Simulation summary

[DFT (LDA)] CrF3 [R-3c] (remark: doubtful: it includes the strain energy of another functional's geometry): formation energy from the elements = -2.73 eV/atom [observed: formation enthalpy = -265.2 kcal/mol (298 K)]